Task: estimate the rev-vdW-DF2 result for HCOO* → CO$_{2}$* + H* on Rh(100).
Answer: C-H distance in the transition state (breaking bond) 1.47 Å, magnitude of the transition state's imaginary frequency (rigid slab) 620 cm-1, net Bader charge on the adsorbate in the transition state -0.76 e and zero-point correction to the forward barrier -0.17 eV